Simulation summary

Measurements on TaC (Fm-3m) find a density of 14.5 g/cm³ (cubic, 293 K) and a = 4.456 Å. We ran DFT-PBEsol on rock-salt tantalum carbide (Fm-3m, No. 225) and found that its density ρ is 14.64 g cm⁻³, its average nearest-neighbour interatomic distance is 2.220 Å, its a is 4.440 Å and its average Ta-site bond length (6 nearest neighbors) is 2.220 Å.

When NiOsAl2 (P4/mmm) is calculated with DFT-PBEsol, the density ρ is 9.924 g cm⁻³, the average nearest-neighbour interatomic distance is 2.545 Å, the mean bond length at the Os site for 8-fold coordination is 2.545 Å and the mean bond length at the Ni site for 8-fold coordination is 2.545 Å.